Computed values

Crystal	Space group	Theory	Average electron effective mass [m0]
Ga2AlSbAs2	Cm	DFT-LDA	0.05